Simulation summary

Within HSE06, O substituting for Se in α-GeSe (Pnma) (1 in 16) (remark: doubtful: it includes the strain energy of another functional's geometry) is found to have a ΔE<sub>sub</sub> of -1.05 eV.

A slab cut parallel to the (110) plane of VNi (thickness ≈ 9 Å, indexed as {100} in the underlying cubic cell, Pd substituted for the outermost Ni) was studied in PBEsol, where its work function equals 4.74 eV.

Within PBEsol+DMFT, LaRuIrB<sub>2</sub> (I-4m2, no. 119) is found to have a maximum long-time d-shell magnetic moment in the paramagnetic phase of 0.033 Bohr magnetons and an instantaneous d-shell moment (maximum over sites) of 1.481 Bohr magnetons.

F substituting for O (site 2 of 2) in Ca3RuO6 (R-3) (1 in 24) was studied in r2SCAN+rVV10, where its calculated largest energy gap near the Fermi level equals 0.768 eV and its calculated energy separation between the highest filled and lowest empty states equals 0.000 eV.